Q: What does DFT-HSE06 give for In on P's site in zinc-blende InP [F-43m] (charge +3, spin 1/2, about Cs symmetry, nucleus: In with 4 P at 2.54 to 2.58 Å, 6.51 Å from the atom with the most spin, mean of 2 alike) (remark: this charge is never the stable one; the isotropic part lacks core polarization)?
A: The smallest-magnitude principal component of the indium-115 hyperfine interaction is 15.8 MHz, the intermediate-magnitude principal value of the ¹¹⁵In hyperfine tensor is 16.1 MHz and the largest-magnitude principal value of the ¹¹⁵In hyperfine tensor is 23.4 MHz.